PBEsol+DMFT run on Sc2Mn3Fe [P6_3/mmc], neutral Sc-on-Fe antisite defect, 36-atom cell finished: highest long-lived on-site d-electron moment in the paramagnetic (PM) phase = 0.788 Bohr magnetons, largest unscreened (instantaneous) d-shell local moment = 2.243 Bohr magnetons
PBEsol+DMFT run on nickel(II) aluminate (NiAl2O4) [I4_1/amd], As-on-Al substitution, 1 in 8 finished: highest long-lived on-site d-electron moment in the paramagnetic (PM) phase = 1.932 Bohr magnetons, largest unscreened (instantaneous) d-shell local moment = 1.953 Bohr magnetons
PBEsol+DMFT run on MnGaGe [I4/mmm], (0 0 1) face, 17.2 Å film finished: highest long-lived on-site d-electron moment in the paramagnetic (PM) phase = 2.147 Bohr magnetons, largest unscreened (instantaneous) d-shell local moment = 2.732 Bohr magnetons
PBEsol+DMFT run on Co2NiGa3 [P4/mmm] finished: highest long-lived on-site d-electron moment in the paramagnetic (PM) phase = 0.186 Bohr magnetons, largest unscreened (instantaneous) d-shell local moment = 1.373 Bohr magnetons, quasiparticle mass renormalisation = 1.399
PBEsol+DMFT run on Ta3Ru [Pm-3n] finished: highest long-lived on-site d-electron moment in the paramagnetic (PM) phase = 0.087 Bohr magnetons, largest unscreened (instantaneous) d-shell local moment = 1.549 Bohr magnetons
PBEsol+DMFT run on NiAs-type vanadium(II) sulfide finished: highest long-lived on-site d-electron moment in the paramagnetic (PM) phase = 0.498 Bohr magnetons, largest unscreened (instantaneous) d-shell local moment = 1.971 Bohr magnetons, quasiparticle mass renormalisation = 1.531
PBEsol+DMFT run on Ir3Cu [P4/mmm], Rh-on-Ir substitution (next to 12 Ir), 16.7% Rh finished: highest long-lived on-site d-electron moment in the paramagnetic (PM) phase = 0.089 Bohr magnetons, largest unscreened (instantaneous) d-shell local moment = 1.302 Bohr magnetons
PBEsol+DMFT run on FeNi5 [P4/mmm] finished: highest long-lived on-site d-electron moment in the paramagnetic (PM) phase = 2.324 Bohr magnetons, largest unscreened (instantaneous) d-shell local moment = 2.664 Bohr magnetons
PBEsol+DMFT run on Ba2RuO2Se2 [C2/m] finished: highest long-lived on-site d-electron moment in the paramagnetic (PM) phase = 1.745 Bohr magnetons, largest unscreened (instantaneous) d-shell local moment = 2.147 Bohr magnetons
PBEsol+DMFT run on LiTl2FeF6 [Fm-3m], neutral F self-interstitial, 30-atom cell finished: highest long-lived on-site d-electron moment in the paramagnetic (PM) phase = 4.829 Bohr magnetons, largest unscreened (instantaneous) d-shell local moment = 4.845 Bohr magnetons
PBEsol+DMFT run on D03 triiron aluminide, Mo-on-Al substitution, 1 in 8 finished: highest long-lived on-site d-electron moment in the paramagnetic (PM) phase = 2.387 Bohr magnetons, largest unscreened (instantaneous) d-shell local moment = 2.656 Bohr magnetons
PBEsol+DMFT run on Pt2Ni3 [I4/mmm], Ga-on-Pt substitution, 1 in 10 finished: highest long-lived on-site d-electron moment in the paramagnetic (PM) phase = 0.426 Bohr magnetons, largest unscreened (instantaneous) d-shell local moment = 1.056 Bohr magnetons
PBEsol+DMFT run on Cu2Ag4ZnO8 [I4/mmm] finished: highest long-lived on-site d-electron moment in the paramagnetic (PM) phase = 0.004 Bohr magnetons, largest unscreened (instantaneous) d-shell local moment = 0.333 Bohr magnetons
PBEsol+DMFT run on MgRh6Si4 [P-6m2] finished: highest long-lived on-site d-electron moment in the paramagnetic (PM) phase = 0.057 Bohr magnetons, largest unscreened (instantaneous) d-shell local moment = 1.158 Bohr magnetons
PBEsol+DMFT run on AuCd-type NbPt finished: highest long-lived on-site d-electron moment in the paramagnetic (PM) phase = 0.172 Bohr magnetons, largest unscreened (instantaneous) d-shell local moment = 1.742 Bohr magnetons, quasiparticle mass renormalisation = 1.124
PBEsol+DMFT run on In2MnZr2S6 [C2/m], Pb-on-In substitution, 1 in 6 (remark: not the ground state) finished: highest long-lived on-site d-electron moment in the paramagnetic (PM) phase = 4.720 Bohr magnetons, largest unscreened (instantaneous) d-shell local moment = 4.751 Bohr magnetons
PBEsol+DMFT run on Mg4Rh2Ag3 [P-3m1] finished: highest long-lived on-site d-electron moment in the paramagnetic (PM) phase = 0.029 Bohr magnetons, largest unscreened (instantaneous) d-shell local moment = 0.936 Bohr magnetons, quasiparticle mass renormalisation = 1.046
PBEsol+DMFT run on Mn2Co21B6 [Fm-3m], C-on-B substitution, 1 in 6 finished: highest long-lived on-site d-electron moment in the paramagnetic (PM) phase = 3.466 Bohr magnetons, largest unscreened (instantaneous) d-shell local moment = 3.663 Bohr magnetons
PBEsol+DMFT run on HfCoAl2 [P4/mmm], Ti-on-Hf substitution, 1 in 8 finished: highest long-lived on-site d-electron moment in the paramagnetic (PM) phase = 0.372 Bohr magnetons, largest unscreened (instantaneous) d-shell local moment = 1.655 Bohr magnetons
PBEsol+DMFT run on Ti2PdZn [F-43m], Ga-on-Zn substitution, 1 in 8 finished: highest long-lived on-site d-electron moment in the paramagnetic (PM) phase = 1.300 Bohr magnetons, largest unscreened (instantaneous) d-shell local moment = 2.019 Bohr magnetons
PBEsol+DMFT run on Fe3Pt5Co2 [P2/m] finished: highest long-lived on-site d-electron moment in the paramagnetic (PM) phase = 2.739 Bohr magnetons, largest unscreened (instantaneous) d-shell local moment = 2.922 Bohr magnetons
PBEsol+DMFT run on CaMn2As2 [P-3m1], Bi substituting for As, 1 in 12 finished: highest long-lived on-site d-electron moment in the paramagnetic (PM) phase = 4.669 Bohr magnetons, largest unscreened (instantaneous) d-shell local moment = 4.705 Bohr magnetons
PBEsol+DMFT run on Ruddlesden-Popper Sr3Fe2O7 finished: highest long-lived on-site d-electron moment in the paramagnetic (PM) phase = 3.737 Bohr magnetons, largest unscreened (instantaneous) d-shell local moment = 3.900 Bohr magnetons
PBEsol+DMFT run on iron disilicide (FeSi2) [Cmce], Be-on-Si substitution (site 2 of 2), 1 in 16 finished: highest long-lived on-site d-electron moment in the paramagnetic (PM) phase = 0.926 Bohr magnetons, largest unscreened (instantaneous) d-shell local moment = 1.843 Bohr magnetons
PBEsol+DMFT run on Zr3Cr2N5 [C2/m], neutral Zr vacancy (site 2 of 2), 30-atom cell finished: highest long-lived on-site d-electron moment in the paramagnetic (PM) phase = 2.560 Bohr magnetons, largest unscreened (instantaneous) d-shell local moment = 2.870 Bohr magnetons
PBEsol+DMFT run on Mn2TiCrTe6 [R3] finished: highest long-lived on-site d-electron moment in the paramagnetic (PM) phase = 3.883 Bohr magnetons, largest unscreened (instantaneous) d-shell local moment = 3.986 Bohr magnetons
PBEsol+DMFT run on Fe2CoGe [F-43m], Cu-on-Fe substitution (next to 4 Fe and 4 Ge), 25% Cu finished: highest long-lived on-site d-electron moment in the paramagnetic (PM) phase = 2.454 Bohr magnetons, largest unscreened (instantaneous) d-shell local moment = 2.668 Bohr magnetons
PBEsol+DMFT run on V2O3 [C2/m] finished: highest long-lived on-site d-electron moment in the paramagnetic (PM) phase = 1.316 Bohr magnetons, largest unscreened (instantaneous) d-shell local moment = 1.936 Bohr magnetons, quasiparticle mass renormalisation = 3.714
PBEsol+DMFT run on Co3AuSn2 [P-3m1] finished: highest long-lived on-site d-electron moment in the paramagnetic (PM) phase = 0.429 Bohr magnetons, largest unscreened (instantaneous) d-shell local moment = 1.431 Bohr magnetons, quasiparticle mass renormalisation = 1.775
PBEsol+DMFT run on MnAgIn2Te4 [I-42m], Fe-on-Mn substitution, 1 in 4 finished: highest long-lived on-site d-electron moment in the paramagnetic (PM) phase = 4.109 Bohr magnetons, largest unscreened (instantaneous) d-shell local moment = 4.162 Bohr magnetons
PBEsol+DMFT run on RhCo3N [Pm-3m], neutral N vacancy, 40-atom cell finished: highest long-lived on-site d-electron moment in the paramagnetic (PM) phase = 0.993 Bohr magnetons, largest unscreened (instantaneous) d-shell local moment = 1.728 Bohr magnetons
PBEsol+DMFT run on VNiGe [Pnma], (0 1 0) face, 3.6 Å film finished: highest long-lived on-site d-electron moment in the paramagnetic (PM) phase = 0.516 Bohr magnetons, largest unscreened (instantaneous) d-shell local moment = 1.975 Bohr magnetons, quasiparticle mass renormalisation = 1.431